the reaction (CH3)2NNH2* → CH3N(CH2)NH2* + H* on Ru(0001) precovered with 11.8 F per nm², 1.02 nm² cell; harmonic transition-state theory on rev-vdW-DF2 (remark: this method missed its lab check on clean surfaces' barriers; the barrier may be too high, as the path starts above the reactants' lowest state; any barrier to entering the layer is left out; may be too fast, as any rise to the separated fragments isn't counted); log₁₀ of the reaction probability per gas-surface collision at 300 °C, without blocking by the layer: 0.0
reaction MoH2(EtCp)2* → MoH2(cyclo[C(CH2CH2)CHCHCHCH])(EtCp)* + H* on Mo(110) precovered with 9.1 H per nm², cell cross-section 1.75 nm^2; harmonic transition-state theory on r2SCAN+rVV10//rev-vdW-DF2 (remark: the same calculation in rev-vdW-DF2 missed its lab check on clean surfaces' barriers; may be too fast, as any rise to the separated fragments isn't counted); log₁₀ of the reaction probability per gas-surface collision at 300 °C, without blocking by the layer: 0.0
reaction AlH3(N(CH3)3)* → AlH3* + N(CH3)3* on Rh(111) precovered with 1.9 acac per nm², 1.57 nm² cell, acac: acetylacetonate; harmonic transition-state theory on rev-vdW-DF2 (remark: this method missed its lab check on clean surfaces' barriers; the barrier may be too high, as the path starts above the reactants' lowest state; only an estimate, as no saddle converged; may be too fast, as any rise to the separated fragments isn't counted); log₁₀ of the reaction probability per gas-surface collision at 300 °C, without blocking by the layer: 0.0
reaction Ir(hfac)(CO)2* → Ir(hfac)(CO)* + CO* on Ir(111) precovered with 5.6 NH per nm², 1.61 nm² cell, hfac: hexafluoroacetylacetonate; harmonic transition-state theory on optB88-vdW//rev-vdW-DF2 (remark: the same calculation in rev-vdW-DF2 missed its lab check on clean surfaces' barriers; the layer has a lower arrangement that the search missed; the barrier may be too high, as the path starts above the reactants' lowest state; counts from the reactant's rearranged layer; the top may be too high, as its layer is in a higher form than the reactant's; the search may have missed a lower arrangement of the layer; may be too fast, as any rise to the separated fragments isn't counted); log₁₀ of the reaction probability per gas-surface collision at 300 °C, without blocking by the layer: 0.0